Q: What does harmonic transition-state theory on RPBE//rev-vdW-DF2 give for the reaction Zn(C2H5)* + PtF6* → Zn(C2H5)F* + PtF5* on Pt(111) (remark: the path may rise further; a lower minimum lies just before the saddle; only an estimate, as no saddle converged; further bonds break past the saddle)?
A: The lg(kf/s⁻¹) at 200 °C, site-normalised, unit coverages is 6.2, the lg(kf/s⁻¹) at 300 °C, site-normalised, unit coverages is 7.0 and the lg(kf/s⁻¹) at 400 °C, site-normalised, unit coverages is 7.6.

Q: What does harmonic transition-state theory on rev-vdW-DF2 give for the reaction Al(dmap)(CH3)2* → Al(CH3)2* + dmap* on Al/Ni-terminated NiAl(110) precovered with 2.4 dmap per nm² (1.64 nm² cell, dmap: 1-dimethylamino-2-propoxide) (remark: this method missed its lab check on clean surfaces' barriers; the layer has a lower arrangement that the search missed; the layer rearranges into a higher form than its reference, and a lower one may exist; may be too fast, as any rise to the separated fragments isn't counted)?
A: The log10(kf/s⁻¹) at 200 °C is -7.4, the log10(kf/s⁻¹) at 300 °C is -4.2, the log10(kf/s⁻¹) at 400 °C is -1.8 and the log10 of the reactive sticking coefficient at 300 °C, neglecting site blocking by the layer is -17.6.

Task: estimate the harmonic transition-state theory on RPBE//rev-vdW-DF2 result for the surface reaction MoBr₄* + SiH₃* ⟶ MoBr₃* + SiH₃Br* on the Si-terminated Mo₅Si₃(110) slab (remark: close to its periodic image, so may depend on the cell's size).
Answer: lg(kf/s⁻¹) at 200 °C, site-normalised, unit coverages -0.7, lg(kf/s⁻¹) at 300 °C, site-normalised, unit coverages 1.6, lg(kf/s⁻¹) at 400 °C, site-normalised, unit coverages 3.3 and log₁₀(k_−1/s⁻¹), reverse step, per site with θ = 1 for each reacting adsorbate, T = 300 °C -7.6

Task: estimate the harmonic transition-state theory on rev-vdW-DF2 result for the dissociation of Si₃H₈* into SiH₃SiH₂* and SiH₃* on the Si-terminated TaSi₂(101̄2) slab precovered by CH₃O at 7.9 per nm² (1.53 nm² cell) (remark: this method missed its lab check on clean surfaces' barriers; the surface itself rearranges; the layer rearranges into a lower form than its reference; an adsorbed state may be short-lived; it may split as it lands; the layer has a lower arrangement that the search missed; counts from the reactant's rearranged layer; the top may be too high, as its layer is in a higher form than the reactant's; the search may have missed a lower arrangement of the layer; may include a further rebuilding of the surface; getting through the layer probably has a higher barrier; only an estimate, as no saddle converged).
Answer: log10(kf/s⁻¹) at 200 °C -5.6, log10(kf/s⁻¹) at 300 °C -2.9 and log10(kf/s⁻¹) at 400 °C -1.0

Q: What does harmonic transition-state theory on RPBE//rev-vdW-DF2 give for the reaction ZrCp2Cl2* + SiCl3* → ZrCp2Cl* + SiCl4* on Si-terminated ZrSi2(021) (axes c < a < b)?
A: The lg(kf/s⁻¹) at 200 °C, site-normalised, unit coverages is -3.5, the lg(kf/s⁻¹) at 300 °C, site-normalised, unit coverages is -0.8 and the lg(kf/s⁻¹) at 400 °C, site-normalised, unit coverages is 1.1.

Task: estimate the harmonic transition-state theory on optB88-vdW//rev-vdW-DF2 result for the loss of one H atom from adsorbed CH₃OH to the Ir(111) surface, leaving CH₂OH* and H*, at a PF₃ precoverage of 2.9 per nm² (1.03 nm² cell) (remark: the same calculation in rev-vdW-DF2 missed its lab check on clean surfaces' barriers).
Answer: log10(kf/s⁻¹) at 200 °C 5.4, log10(kf/s⁻¹) at 300 °C 6.7, log10(kf/s⁻¹) at 400 °C 7.7 and log₁₀(k_−1/s⁻¹), reverse step, per site with θ = 1 for each reacting adsorbate, T = 300 °C 5.4

Task: estimate the harmonic transition-state theory on optB88-vdW//rev-vdW-DF2 result for Ti(CH₃)Cl₃* + H* → TiCl₃* + CH₄* over Si/Ti-terminated C54-TiSi₂(131), axes labelled so that a < b < c (remark: the same calculation in rev-vdW-DF2 missed its lab check on barriers).
Answer: lg(kf/s⁻¹) at 200 °C, site-normalised, unit coverages 4.9, lg(kf/s⁻¹) at 300 °C, site-normalised, unit coverages 6.4, lg(kf/s⁻¹) at 400 °C, site-normalised, unit coverages 7.4 and log₁₀(k_−1/s⁻¹), reverse step, per site with θ = 1 for each reacting adsorbate, T = 300 °C -5.5

Task: estimate the harmonic transition-state theory on rev-vdW-DF2 result for SiHCl₃* → SiHCl₂* + Cl* on NiSi(111), Ni/Si termination, 1.9 OCH(CH3)CH2NMe2 per nm² precoverage (1.54 nm² cell, dmap: 1-dimethylamino-2-propoxide) (remark: this method missed its lab check on clean surfaces' barriers; the layer has a lower arrangement that the search missed; the saddle is mainly another motion than the bond's breaking).
Answer: log10(kf/s⁻¹) at 200 °C 7.2, log10(kf/s⁻¹) at 300 °C 7.9, log10(kf/s⁻¹) at 400 °C 8.5 and log₁₀(k_−1/s⁻¹), reverse step, per site with θ = 1 for each reacting adsorbate, T = 300 °C -5.3

Task: estimate the harmonic transition-state theory on optB88-vdW//rev-vdW-DF2 result for the reaction Si2Cl6* → 2 SiCl3* on Si-terminated IrSi(011) (axes b < a < c) precovered with 19.1 Ir per nm² (1.57 nm² cell) (remark: the same calculation in rev-vdW-DF2 missed its lab check on clean surfaces' barriers; the surface itself rearranges; DFT didn't follow the whole path; the saddle is mainly another motion than the bond's breaking; may be too fast, as any rise to the separated fragments isn't counted).
Answer: log10(kf/s⁻¹) at 200 °C 5.9, log10(kf/s⁻¹) at 300 °C 7.0 and log10(kf/s⁻¹) at 400 °C 7.8

Q: What does harmonic transition-state theory on rev-vdW-DF2 give for the reaction Si3H8* → SiH3SiH2* + SiH3* on Si-terminated MnP-type RhSi(011) (axes b < a < c) precovered with 4.4 CH2CHCH2 per nm² (1.58 nm² cell) (remark: this method missed its lab check on clean surfaces' barriers; no saddle, and the path may rise further)?
A: The log10(kf/s⁻¹) at 200 °C is -15.4, the log10(kf/s⁻¹) at 300 °C is -10.2, the log10(kf/s⁻¹) at 400 °C is -6.6 and the log10 of the reactive sticking coefficient at 300 °C, neglecting site blocking by the layer is -23.3.

Task: estimate the harmonic transition-state theory on r2SCAN+rVV10//rev-vdW-DF2 result for the reaction Ru(CH3C(CH)CHC(CH2)CH3)* → Ru* + CH3C(CH)CHC(CH2)CH3* on Ru(10-15) precovered with 13.3 O per nm² (1.35 nm² cell) (remark: the same calculation in rev-vdW-DF2 missed its lab check on clean surfaces' barriers; the layer rearranges into a higher form than its reference, and a lower one may exist; the search may have missed a lower arrangement of the layer).
Answer: log10(kf/s⁻¹) at 200 °C -41.9, log10(kf/s⁻¹) at 300 °C -32.2, log10(kf/s⁻¹) at 400 °C -25.5 and log₁₀(k_−1/s⁻¹), reverse step, per site with θ = 1 for each reacting adsorbate, T = 300 °C -26.6

Q: What does harmonic transition-state theory on r2SCAN+rVV10//rev-vdW-DF2 give for the reaction Al(C₂H₅)₃F* + ZrF₃* → Al(C₂H₅)₂F* + Zr(C₂H₅)F₃* on Al-terminated D023-ZrAl₃(110) (remark: the same calculation in rev-vdW-DF2 missed its lab check on barriers; the path's real top is probably higher; only an estimate, as no saddle converged)?
A: The lg(kf/s⁻¹) at 200 °C, site-normalised, unit coverages is 11.4, the lg(kf/s⁻¹) at 300 °C, site-normalised, unit coverages is 11.6, the lg(kf/s⁻¹) at 400 °C, site-normalised, unit coverages is 11.8 and the log₁₀(k_−1/s⁻¹), reverse step, per site with θ = 1 for each reacting adsorbate, T = 300 °C is 3.3.

Q: What does harmonic transition-state theory on RPBE//rev-vdW-DF2 give for the reaction Ru(Me-amd)* → Ru* + Me-amd* on Al/Ru-terminated RuAl(110) (Me-amd: N,N'-dimethylacetamidinate)?
A: The log10(kf/s⁻¹) at 200 °C is -1.0, the log10(kf/s⁻¹) at 300 °C is 1.1, the log10(kf/s⁻¹) at 400 °C is 2.6 and the log₁₀(k_−1/s⁻¹), reverse step, per site with θ = 1 for each reacting adsorbate, T = 300 °C is 7.3.

Task: estimate the harmonic transition-state theory on r2SCAN+rVV10//rev-vdW-DF2 result for the reaction TiCpCl3* + SiI3* → TiCpCl2* + SiClI3* on Si-terminated TiSi(210) (axes b < c < a) (remark: the same calculation in rev-vdW-DF2 missed its lab check on barriers; an adsorbate has partly split; a lower path, on which other bonds change too, may exist; a much lower path may exist; further bonds break past the saddle).
Answer: lg(kf/s⁻¹) at 200 °C, site-normalised, unit coverages 0.4

Q: What does harmonic transition-state theory on RPBE//rev-vdW-DF2 give for the reaction Cu(Cp)* → Cu* + (Cp)* on Cu(111)?
A: The log10(kf/s⁻¹) at 200 °C is 1.2, the log10(kf/s⁻¹) at 300 °C is 3.2, the log10(kf/s⁻¹) at 400 °C is 4.6 and the log₁₀(k_−1/s⁻¹), reverse step, per site with θ = 1 for each reacting adsorbate, T = 300 °C is 9.6.

Q: What does harmonic transition-state theory on r2SCAN+rVV10//rev-vdW-DF2 give for CHCHCCHCHCHO* → CHCHCCHCHCO* + H* on Rh(100) (remark: the same calculation in rev-vdW-DF2 missed its lab check on barriers)?
A: The log10(kf/s⁻¹) at 200 °C is 11.4, the log10(kf/s⁻¹) at 300 °C is 11.7, the log10(kf/s⁻¹) at 400 °C is 12.0 and the log₁₀(k_−1/s⁻¹), reverse step, per site with θ = 1 for each reacting adsorbate, T = 300 °C is 6.6.

Task: estimate the harmonic transition-state theory on optB88-vdW//rev-vdW-DF2 result for the reaction CCCHC(C)O* → CCCHCC* + O* on Al/Cu-terminated θ-CuAl2(101) (remark: the same calculation in rev-vdW-DF2 missed its lab check on barriers; the surface itself rearranges; a much lower path may exist).
Answer: log10(kf/s⁻¹) at 200 °C 0.0, log10(kf/s⁻¹) at 300 °C 2.3, log10(kf/s⁻¹) at 400 °C 3.9 and log₁₀(k_−1/s⁻¹), reverse step, per site with θ = 1 for each reacting adsorbate, T = 300 °C -5.9

Q: What does harmonic transition-state theory on r2SCAN+rVV10//rev-vdW-DF2 give for the reaction Al(EtCp)I* → AlI* + (EtCp)* on Al/Co-terminated CoAl(110) (remark: the same calculation in rev-vdW-DF2 missed its lab check on barriers; an adsorbate's ring lies on the surface, and has nearly left its metal; the energy of spin polarization is rev-vdW-DF2's; the slab's lower magnetic state isn't used)?
A: The log10(kf/s⁻¹) at 200 °C is 6.7, the log10(kf/s⁻¹) at 300 °C is 7.8 and the log10(kf/s⁻¹) at 400 °C is 8.6.

Task: estimate the harmonic transition-state theory on optB88-vdW//rev-vdW-DF2 result for WOCl₄* dissociation into WOCl₃* and Cl* on the Si-terminated (112) surface of tetragonal WSi₂ with 7.2 preadsorbed H atoms per nm² (1.24 nm² cell) (remark: the same calculation in rev-vdW-DF2 missed its lab check on clean surfaces' barriers; the layer rearranges into a higher form than its reference, and a lower one may exist; DFT didn't follow the whole path; may be too fast, as any rise to the separated fragments isn't counted).
Answer: log10(kf/s⁻¹) at 200 °C 4.8, log10(kf/s⁻¹) at 300 °C 6.3 and log10(kf/s⁻¹) at 400 °C 7.3

Q: What does harmonic transition-state theory on optB88-vdW//rev-vdW-DF2 give for the elementary reaction Ta(CH₃O)₅(NH)* + H* → Ta(CH₃O)₄(NH)* + CH₃OH* on ε-TaN(101̄1) with N termination (remark: the same calculation in rev-vdW-DF2 missed its lab check on barriers; a much lower path may exist; further bonds break past the saddle)?
A: The lg(kf/s⁻¹) at 200 °C, site-normalised, unit coverages is -10.8, the lg(kf/s⁻¹) at 300 °C, site-normalised, unit coverages is -6.6, the lg(kf/s⁻¹) at 400 °C, site-normalised, unit coverages is -3.6 and the log₁₀(k_−1/s⁻¹), reverse step, per site with θ = 1 for each reacting adsorbate, T = 300 °C is -2.0.

Q: What does harmonic transition-state theory on r2SCAN+rVV10//rev-vdW-DF2 give for the splitting of adsorbed SiBr₂Cl₂ into adsorbed SiBr₂Cl and one chlorine adatom on the silicon-terminated (210) face of HfSi (axis lengths b < c < a) (remark: the same calculation in rev-vdW-DF2 missed its lab check on barriers; the saddle is mainly another motion than the bond's breaking)?
A: The log10(kf/s⁻¹) at 200 °C is 8.6, the log10(kf/s⁻¹) at 300 °C is 9.3, the log10(kf/s⁻¹) at 400 °C is 9.8, the log₁₀(k_−1/s⁻¹), reverse step, per site with θ = 1 for each reacting adsorbate, T = 300 °C is -11.3 and the log10 of the fraction of gas-phase collisions with the surface that lead to reaction at 300 °C is -0.7.

Task: estimate the harmonic transition-state theory on optB88-vdW//rev-vdW-DF2 result for the reaction Rh(acac)2* → Rh(acac)* + acac* on Al/Rh-terminated RhAl(110) (acac: acetylacetonate) (remark: the same calculation in rev-vdW-DF2 missed its lab check on barriers; the barrier may be too low, as DFT didn't follow the whole path; the barrier may be far too high, as the path may not begin at the reactant's lowest pose).
Answer: log10(kf/s⁻¹) at 200 °C 7.2, log10(kf/s⁻¹) at 300 °C 8.6, log10(kf/s⁻¹) at 400 °C 9.7 and log₁₀(k_−1/s⁻¹), reverse step, per site with θ = 1 for each reacting adsorbate, T = 300 °C 2.9

Task: estimate the harmonic transition-state theory on r2SCAN+rVV10//rev-vdW-DF2 result for the reaction HfNCl3* + H* → HfNCl2* + HCl* on Hf/N-terminated HfN(100) (remark: the same calculation in rev-vdW-DF2 missed its lab check on barriers; freeing the products takes more than this barrier; a much lower path may exist; the path's real top is probably higher; only an estimate, as no saddle converged; a reactant or product has no intact minimum).
Answer: lg(kf/s⁻¹) at 200 °C, site-normalised, unit coverages -20.2, lg(kf/s⁻¹) at 300 °C, site-normalised, unit coverages -14.3 and lg(kf/s⁻¹) at 400 °C, site-normalised, unit coverages -10.2

Q: What does harmonic transition-state theory on optB88-vdW//rev-vdW-DF2 give for the reaction TiCp2(NH)* → TiCp2* + NH* on N/Ti-terminated TiN(100) (remark: the same calculation in rev-vdW-DF2 missed its lab check on barriers)?
A: The log10(kf/s⁻¹) at 200 °C is -11.7, the log10(kf/s⁻¹) at 300 °C is -7.3, the log10(kf/s⁻¹) at 400 °C is -4.1 and the log₁₀(k_−1/s⁻¹), reverse step, per site with θ = 1 for each reacting adsorbate, T = 300 °C is 10.9.

Task: estimate the harmonic transition-state theory on r2SCAN+rVV10//rev-vdW-DF2 result for the reaction Mo(CH2CHCH2)Cp(CO)2* → Mo(cyclo[CCHCHCHCH])(CH2CHCH2)(CO)2* + H* on Mo(321) precovered with 10.8 NH per nm² (1.67 nm² cell) (remark: the same calculation in rev-vdW-DF2 missed its lab check on clean surfaces' barriers; an adsorbed state may be short-lived; it may split as it lands; the barrier may be far too high, as the top wasn't joined to the reactant; no saddle, as the path falls straight to the products; may be too fast, as any rise to the separated fragments isn't counted).
Answer: log10(kf/s⁻¹) at 200 °C 6.6, log10(kf/s⁻¹) at 300 °C 7.4 and log10(kf/s⁻¹) at 400 °C 8.0

Q: What does harmonic transition-state theory on optB88-vdW//rev-vdW-DF2 give for the reaction SiH₃Cl* → SiH₃* + Cl* on Si-terminated Mo₃Si(110) precovered with 3.0 CO per nm² (1.35 nm² cell) (remark: the same calculation in rev-vdW-DF2 missed its lab check on clean surfaces' barriers)?
A: The log10(kf/s⁻¹) at 200 °C is 10.0, the log10(kf/s⁻¹) at 300 °C is 10.4, the log10(kf/s⁻¹) at 400 °C is 10.8, the log₁₀(k_−1/s⁻¹), reverse step, per site with θ = 1 for each reacting adsorbate, T = 300 °C is 10.5 and the log10 of the reactive sticking coefficient at 300 °C, neglecting site blocking by the layer is 0.0.

Q: What does harmonic transition-state theory on optB88-vdW//rev-vdW-DF2 give for the dissociation of adsorbed CCHCHCC to adsorbed CHCHC and C2 on Sc/Si-terminated ScSi(010) (c < a < b setting) (remark: the same calculation in rev-vdW-DF2 missed its lab check on barriers)?
A: The log10(kf/s⁻¹) at 200 °C is 3.2, the log10(kf/s⁻¹) at 300 °C is 4.9, the log10(kf/s⁻¹) at 400 °C is 6.1 and the log₁₀(k_−1/s⁻¹), reverse step, per site with θ = 1 for each reacting adsorbate, T = 300 °C is 1.9.

Q: What does harmonic transition-state theory on optB88-vdW//rev-vdW-DF2 give for the reaction Ni(CH2CHCH2)(Cp)* → Ni(CH2CHCH)(Cp)* + H* on Ni-terminated δ-Ni2Si(100) (axes b < a < c) precovered with 4.8 I per nm² (1.05 nm² cell) (remark: the same calculation in rev-vdW-DF2 missed its lab check on clean surfaces' barriers; the barrier may be too high, as the path starts above the reactants' lowest state; the layer rearranges into a higher form than its reference, and a lower one may exist; may be too fast, as any rise to the separated fragments isn't counted)?
A: The log10(kf/s⁻¹) at 200 °C is -2.0, the log10(kf/s⁻¹) at 300 °C is 0.5, the log10(kf/s⁻¹) at 400 °C is 2.3 and the log10 of the reactive sticking coefficient at 300 °C, neglecting site blocking by the layer is -8.4.

Task: estimate the harmonic transition-state theory on optB88-vdW//rev-vdW-DF2 result for the reaction IrF6* → IrF5* + F* on Al/Ir-terminated IrAl(110) precovered with 15.6 Ir per nm² (1.02 nm² cell) (remark: the same calculation in rev-vdW-DF2 missed its lab check on clean surfaces' barriers; DFT didn't follow the whole path; may be too fast, as any rise to the separated fragments isn't counted).
Answer: log10(kf/s⁻¹) at 200 °C 6.1, log10(kf/s⁻¹) at 300 °C 7.2, log10(kf/s⁻¹) at 400 °C 8.0 and log10 of the fraction of gas-phase collisions with the surface that lead to reaction at 300 °C 0.0

Task: estimate the harmonic transition-state theory on rev-vdW-DF2 result for the splitting of surface-bound MoP(PF₃) into surface-bound Mo(PF₃) and one phosphorus adatom on the (001) face of beta-Mo₂N terminated by molybdenum and nitrogen (remark: this method missed its lab check on barriers; the saddle has no imaginary mode on a rigid slab; the barrier may be too low, as DFT didn't follow the whole path).
Answer: log10(kf/s⁻¹) at 200 °C 2.9, log10(kf/s⁻¹) at 300 °C 4.6, log10(kf/s⁻¹) at 400 °C 5.9 and log₁₀(k_−1/s⁻¹), reverse step, per site with θ = 1 for each reacting adsorbate, T = 300 °C 5.1

Q: What does harmonic transition-state theory on rev-vdW-DF2 give for Co(CH₃NC(CH₃)NCH₂)(Me-amd)_ad → Co(Me-amd)_ad + CH₃NC(CH₃)NCH₂_ad on a CoSi₂(110) slab with a mixed Co/Si top layer (Me-amd: N,N'-dimethylacetamidinate) (remark: this method missed its lab check on barriers)?
A: The log10(kf/s⁻¹) at 200 °C is 9.5, the log10(kf/s⁻¹) at 300 °C is 10.5, the log10(kf/s⁻¹) at 400 °C is 11.2 and the log₁₀(k_−1/s⁻¹), reverse step, per site with θ = 1 for each reacting adsorbate, T = 300 °C is -11.0.

Task: estimate the harmonic transition-state theory on rev-vdW-DF2 result for CH₃C(CH)(CH₃)NH₂* → CH₃C(C)(CH₃)NH₂* + H* on W(110) (remark: this method missed its lab check on barriers).
Answer: log10(kf/s⁻¹) at 200 °C 11.4, log10(kf/s⁻¹) at 300 °C 11.8, log10(kf/s⁻¹) at 400 °C 12.0 and log₁₀(k_−1/s⁻¹), reverse step, per site with θ = 1 for each reacting adsorbate, T = 300 °C 4.8